Computed values

W on Al's site in Al5W in P6322 (site of multiplicity 2 and symmetry 3.2, lowest such form found) was studied in PBEsol + dilute-defect thermodynamics (remark: not checked against measurements), where its effective formation energy at 300 °C in the stoichiometric crystal equals 1.53 eV, its effective formation energy at 300 °C with 0.2 at.% excess Al equals 3.01 eV and its effective formation energy at 300 °C with 0.2 at.% excess W equals -0.01 eV. Within PBEsol + dilute-defect thermodynamics, a Pt-on-Al antisite (PtAl) in Pt-Al compound Pt2Al3 in #164 (site of multiplicity 1 and symmetry -3m.) (remark: not checked against measurements) is found to have an effective formation energy at 300 °C in the stoichiometric crystal of 2.83 eV, an effective formation energy at 300 °C with 0.2 at.% excess Al of 4.52 eV and an effective formation energy at 300 °C with 0.2 at.% excess Pt of 0.81 eV. An Al-on-Lu antisite (AlLu) in Al-Lu compound Al3Lu in #221 was studied in PBEsol + dilute-defect thermodynamics (remark: not checked against measurements), where its effective formation energy at 300 °C in the stoichiometric crystal equals 1.59 eV, its effective formation energy at 300 °C with 0.2 at.% excess Al equals 0.00 eV and its effective formation energy at 300 °C with 0.2 at.% excess Lu equals 3.66 eV. Within PBEsol + dilute-defect thermodynamics, a Ca interstitial (Ca_{i}) in Al-Ca compound Al4Ca in #139 (Ca-Ca dumbbell on Ca's site, oriented about ⟨001⟩) (remark: not checked against measurements) is found to have an effective formation energy at 300 °C in the stoichiometric crystal of 3.64 eV, an effective formation energy at 300 °C with 0.2 at.% excess Al of 4.05 eV and an effective formation energy at 300 °C with 0.2 at.% excess Ca of 1.60 eV. Within RPBE + dilute-defect thermodynamics, a Hf-on-Al antisite (HfAl) in Hf-Al compound HfAl in #63 (remark: not checked against measurements) is found to have an effective formation energy at 300 °C in the stoichiometric crystal of 1.19 eV, an effective formation energy at 300 °C with 0.2 at.% excess Al of 2.38 eV and an effective formation energy at 300 °C with 0.2 at.% excess Hf of 0.00 eV. Al on Ni's site in NiAl in Pm-3m was studied in r2SCAN + dilute-defect thermodynamics (remark: not checked against measurements), where its effective formation energy at 300 °C in the stoichiometric crystal equals 2.18 eV, its effective formation energy at 300 °C with 0.2 at.% excess Al equals 0.81 eV and its effective formation energy at 300 °C with 0.2 at.% excess Ni equals 2.86 eV. Within r2SCAN + dilute-defect thermodynamics, an Al-site vacancy (VAl) in Pd-Al compound Pd2Al3 in #164 (site of multiplicity 1 and symmetry -3m.) (remark: this method missed its lab check on diffusion in compounds) is found to have an effective formation energy at 300 °C in the stoichiometric crystal of 1.98 eV, an effective formation energy at 300 °C with 0.2 at.% excess Al of 2.21 eV and an effective formation energy at 300 °C with 0.2 at.% excess Pd of 1.58 eV. Within PBEsol + dilute-defect thermodynamics, an Au interstitial (Au_{i}) in purple plague in #225 (in an open site, not as a dumbbell, lowest such form found) (remark: not checked against measurements) is found to have an effective formation energy at 300 °C in the stoichiometric crystal of 1.25 eV, an effective formation energy at 300 °C with 0.2 at.% excess Al of 2.13 eV and an effective formation energy at 300 °C with 0.2 at.% excess Au of 0.35 eV. Within r2SCAN + dilute-defect thermodynamics, antisite–interstitial pair (Hf_Si + Si_i) in dihafnium silicide in #140 (lowest such form found) (remark: not checked against measurements) is found to have an effective formation energy at 300 °C in the stoichiometric crystal of 7.77 eV, an effective formation energy at 300 °C with 0.2 at.% excess Hf of 6.46 eV and an effective formation energy at 300 °C with 0.2 at.% excess Si of 8.67 eV. Within RPBE + dilute-defect thermodynamics, a W-on-Si antisite (WSi) in pentatungsten trisilicide in #140 (site of multiplicity 8 and symmetry m.2m) (remark: not checked against measurements) is found to have an effective formation energy at 300 °C in the stoichiometric crystal of 0.36 eV, an effective formation energy at 300 °C with 0.2 at.% excess Si of 1.31 eV and an effective formation energy at 300 °C with 0.2 at.% excess W of 0.00 eV. A Si interstitial (Si_{i}) in titanium disilicide in #70 (in an open site, not as a dumbbell, lowest such form found, with a the shortest axis and c the longest) was studied in RPBE + dilute-defect thermodynamics (remark: not checked against measurements), where its effective formation energy at 300 °C in the stoichiometric crystal equals 2.37 eV, its effective formation energy at 300 °C with 0.2 at.% excess Si equals 1.44 eV and its effective formation energy at 300 °C with 0.2 at.% excess Ti equals 3.14 eV. An Al-site vacancy (VAl) in Al-Sc compound Al2Sc in #227 was studied in r2SCAN + dilute-defect thermodynamics (remark: this method missed its lab check on diffusion in compounds), where its effective formation energy at 300 °C in the stoichiometric crystal equals 1.61 eV, its effective formation energy at 300 °C with 0.2 at.% excess Al equals 2.14 eV and its effective formation energy at 300 °C with 0.2 at.% excess Sc equals 1.08 eV. Within RPBE + dilute-defect thermodynamics, an Al-site vacancy (VAl) in zirconium trialuminide in #139 (site of multiplicity 4 and symmetry mmm., D023 structure) (remark: the same calculation in r2SCAN missed its lab check on diffusion in compounds) is found to have an effective formation energy at 300 °C in the stoichiometric crystal of 1.52 eV, an effective formation energy at 300 °C with 0.2 at.% excess Al of 1.98 eV and an effective formation energy at 300 °C with 0.2 at.% excess Zr of 1.16 eV. Within RPBE + dilute-defect thermodynamics, a Ni-site vacancy (VNi) in Ni-Al compound Ni5Al3 in #65 (site of multiplicity 4 and symmetry 2mm, with the a axis shorter than b) (remark: the same calculation in r2SCAN missed its lab check on diffusion in compounds) is found to have an effective formation energy at 300 °C in the stoichiometric crystal of 0.94 eV, an effective formation energy at 300 °C with 0.2 at.% excess Al of 0.78 eV and an effective formation energy at 300 °C with 0.2 at.% excess Ni of 1.09 eV. Within PBEsol + dilute-defect thermodynamics, Si on Pd's site paired with interstitial Pd in PdSi in Pnma (lowest such form found) (remark: not checked against measurements) is found to have an effective formation energy at 300 °C in the stoichiometric crystal of 2.65 eV, an effective formation energy at 300 °C with 0.2 at.% excess Pd of 3.46 eV and an effective formation energy at 300 °C with 0.2 at.% excess Si of 1.82 eV. Within PBEsol + dilute-defect thermodynamics, interstitial Al in Al2Lu in Fd-3m (Al-Al dumbbell on Al's site, oriented about ⟨10-1⟩) (remark: not checked against measurements) is found to have an effective formation energy at 300 °C in the stoichiometric crystal of 3.96 eV, an effective formation energy at 300 °C with 0.2 at.% excess Al of 3.46 eV and an effective formation energy at 300 °C with 0.2 at.% excess Lu of 4.46 eV. A Hf interstitial (Hf_{i}) in Al-Hf compound Al3Hf in #139 (in an open site, not as a dumbbell, lowest such form found, D022 structure) was studied in r2SCAN + dilute-defect thermodynamics (remark: not checked against measurements), where its effective formation energy at 300 °C in the stoichiometric crystal equals 3.53 eV, its effective formation energy at 300 °C with 0.2 at.% excess Al equals 5.27 eV and its effective formation energy at 300 °C with 0.2 at.% excess Hf equals 2.81 eV. Within RPBE + dilute-defect thermodynamics, an Al-on-Re antisite (AlRe) in Al-Re compound Al6Re in #63 (remark: not checked against measurements) is found to have an effective formation energy at 300 °C in the stoichiometric crystal of 1.17 eV, an effective formation energy at 300 °C with 0.2 at.% excess Al of -0.01 eV and an effective formation energy at 300 °C with 0.2 at.% excess Re of 3.00 eV. A Pd-on-Si antisite (PdSi) in palladium silicide in #189 (site of multiplicity 2 and symmetry -6.., lowest such form found) was studied in r2SCAN + dilute-defect thermodynamics (remark: not checked against measurements; the crystal distorts easily, so it may depend on the cell), where its effective formation energy at 300 °C in the stoichiometric crystal equals 1.53 eV, its effective formation energy at 300 °C with 0.2 at.% excess Pd equals -0.03 eV and its effective formation energy at 300 °C with 0.2 at.% excess Si equals 2.46 eV. Cu vacancy in Cu2Al3 in P-3m1 was studied in PBEsol + dilute-defect thermodynamics (remark: the same calculation in r2SCAN missed its lab check on diffusion in compounds), where its effective formation energy at 300 °C in the stoichiometric crystal equals 0.22 eV, its effective formation energy at 300 °C with 0.2 at.% excess Al equals 0.19 eV and its effective formation energy at 300 °C with 0.2 at.% excess Cu equals 0.25 eV. Within PBEsol + dilute-defect thermodynamics, a Si-site vacancy (VSi) in diplatinum silicide in #139 (remark: the same calculation in r2SCAN missed its lab check on diffusion in compounds) is found to have an effective formation energy at 300 °C in the stoichiometric crystal of 1.29 eV, an effective formation energy at 300 °C with 0.2 at.% excess Pt of 0.00 eV and an effective formation energy at 300 °C with 0.2 at.% excess Si of 3.13 eV. Al vacancy in Al2Y in Fd-3m was studied in RPBE + dilute-defect thermodynamics (remark: the same calculation in r2SCAN missed its lab check on diffusion in compounds), where its effective formation energy at 300 °C in the stoichiometric crystal equals 1.53 eV, its effective formation energy at 300 °C with 0.2 at.% excess Al equals 2.07 eV and its effective formation energy at 300 °C with 0.2 at.% excess Y equals 0.95 eV. A Pd-site vacancy (VPd) in Pd-Al compound PdAl in #198 was studied in r2SCAN + dilute-defect thermodynamics (remark: this method missed its lab check on diffusion in compounds), where its effective formation energy at 300 °C in the stoichiometric crystal equals 1.64 eV, its effective formation energy at 300 °C with 0.2 at.% excess Al equals 0.86 eV and its effective formation energy at 300 °C with 0.2 at.% excess Pd equals 2.43 eV. Within r2SCAN + dilute-defect thermodynamics, interstitial Al in Al2Ti in Cmmm (Al-Al dumbbell on Al's site, oriented about ⟨001⟩, with the a axis shorter than b) (remark: not checked against measurements; uses lower magnetic states in which it wasn't relaxed) is found to have an effective formation energy at 300 °C in the stoichiometric crystal of 3.93 eV, an effective formation energy at 300 °C with 0.2 at.% excess Al of 3.55 eV and an effective formation energy at 300 °C with 0.2 at.% excess Ti of 4.32 eV.